DFT results

compound & space group & case & functional & DOS within ~0.4 eV of E_F [states/eV per atom] \\
\hline
Sc4As3Te & Cmmm & S substituting for Te, 1 in 4 & OFR2 & 0.292 \\
Ge2Si3C5 & - & P_Si center (site 2 of 3) in a sheet, on 1 of 12 sublattice sites & r²SCAN & 0.102 \\
Hf2TiCN2 & P-3m1 & Va_Ti^{0} center, 24-atom simulation cell & r²SCAN & 0.199 \\
Be12W & I4/mmm & Va_Be^{0} center (12-fold site), 52-atom simulation cell & r²SCAN & 0.150 \\
IrPt3Ge4 & Pm & - & r²SCAN+D3(BJ)-ATM+SOC & 0.261 \\
Ta4FeP & P4/mcc & Pt_Fe center, on 1 of 4 sublattice sites & MS-PBEl & 0.757 \\
B2 NiAl & Pm-3m & Ru_Ni center, on 1 of 16 sublattice sites & LDA & 0.438 \\
Sc3SiC & Pm-3m & Sn_Si center, on 1 of 8 sublattice sites & HSE06 & 0.361 \\